r2SCAN meta-GGA gives rhombohedral CsPdF<sub>6</sub> [R-3] a maximum magnetic moment on an individual atom of 0.36 μB, a volume magnetization μ<sub>0M</sub> of 0.09 T, a magnitude of the spin polarisation of the Fermi-level density of states of 100 % and an E(lowest non-FM order) − E(FM) of 19 meV per magnetic atom.
r²SCAN+rVV10 gives monoclinic Ca2CrSiN4 [#5] (remark: the magnetic order is undecided) a maximum magnetic moment on an individual atom of 1.60 μB, a volume magnetization μ<sub>0M</sub> of 0.23 T, a magnitude of the spin polarisation of the Fermi-level density of states of 100 % and an E(lowest non-FM order) − E(FM) of 0.0 meV per magnetic atom.
r²SCAN+U predicts that monoclinic Ba<sub>2</sub>CoPtO<sub>6</sub> [C2] has a maximum magnetic moment on an individual atom of 0.92 μB, a volume magnetization μ<sub>0M</sub> of 0.00 T and an E(lowest non-FM order) − E(FM) of -6 meV per magnetic atom.
r²SCAN+U gives monoclinic Li<sub>3</sub>Ni<sub>4</sub>O<sub>8</sub> [C2/m] a maximum magnetic moment on an individual atom of 0.98 μB, a volume magnetization μ<sub>0M</sub> of 0.09 T and an E(lowest non-FM order) − E(FM) of -5.2 meV per magnetic atom.
r²SCAN+U predicts that hexagonal strontium manganite [P6<sub>3</sub>mc] has a maximum magnetic moment on an individual atom of 2.52 μB, a volume magnetization μ<sub>0M</sub> of 0.00 T and an E(lowest non-FM order) − E(FM) of -103.8 meV per magnetic atom. In the lab, SrMnO3 (cubic, Pm-3m) shows an ordered moment of 2.6 μB (for Mn, 77 K).
r²SCAN+rVV10 gives MgFe2O4 [P-3m1] a maximum magnetic moment on an individual atom of 3.52 μB, a volume magnetization μ<sub>0M</sub> of 0.00 T and an E(lowest non-FM order) − E(FM) of -275.7 meV per magnetic atom. Experimentally, MgFe2O4 (spinel, Fd-3m) has an ordered moment of 3.89 μB (for Fe, Fe3+ on tetrahedral A site, 14 mol% Mg on A sites, neutron diffraction) and a saturation magnetisation of 0.138 T (298 K, depends on heat treatment).
DFT (PBE) gives tetragonal Ca<sub>4</sub>Eu<sub>2</sub>Mg<sub>3</sub> [I4/mcm] a maximum magnetic moment on an individual atom of 7.02 μB, a volume magnetization μ<sub>0M</sub> of 0.55 T, a magnitude of the spin polarisation of the Fermi-level density of states of 27 % and an E(lowest non-FM order) − E(FM) of 3.9 meV per magnetic atom.
DFT (PBE) predicts that GdZnSi [P-6m2] has a maximum magnetic moment on an individual atom of 7.05 μB, a volume magnetization μ<sub>0M</sub> of 1.39 T, a magnitude of the spin polarisation of the Fermi-level density of states of 19 % and an E(lowest non-FM order) − E(FM) of 3 meV per magnetic atom.
r2SCAN meta-GGA gives BaMn2ThO6 [P4/mmm] a maximum magnetic moment on an individual atom of 3.32 μB, a volume magnetization μ<sub>0M</sub> of 0.77 T, a magnitude of the spin polarisation of the Fermi-level density of states of 100 % and an E(lowest non-FM order) − E(FM) of 82 meV per magnetic atom.
r²SCAN+rVV10 gives Gd2O2(CN2) [P-3m1] a maximum magnetic moment on an individual atom of 6.84 μB, a volume magnetization μ<sub>0M</sub> of 0.00 T and an E(lowest non-FM order) − E(FM) of -4 meV per magnetic atom.
r²SCAN+rVV10 predicts that cubic Ba<sub>4</sub>As<sub>3</sub> [I-43d] has a maximum magnetic moment on an individual atom of 0.08 μB, a volume magnetization μ<sub>0M</sub> of 0.02 T and a magnitude of the spin polarisation of the Fermi-level density of states of 20 %.
HSE06 hybrid DFT predicts that MnCr4VS8 [P2/m] has a maximum magnetic moment on an individual atom of 4.38 μB and a volume magnetization μ<sub>0M</sub> of 0.00 T.